Simulation summary

crystal, space group, system, method, theoretical band gap [eV]
ZnGeO3, Amm2, "+2.4% uniaxial strain along [010], other dimensions held", r2SCANh, 2.96
rhombohedral Cd5SSe2Te2, #160, at the lattice parameters of Hg5SSe2Te2, HSE06, 0.97
rhombohedral LiBaSrO6I, #146, -, HSE06, 4.21
rhombohedral PbGeSi3, #160, -, HSE06, 0.00
trigonal CsInMo2O8 (cesium indium molybdenum oxide), #164, -, r2SCAN, 4.67
orthorhombic MgCd2ZnSe4 (magnesium cadmium zinc selenide), #25, -, PBEsol, 1.06
trigonal Cd2HgZn3S6 (cadmium mercury zinc sulfide), #156, -2% equibiaxial strain in (10-10), GLLB-SC, 1.92
Rb4KH5, R-3m, -, HSE06, 3.98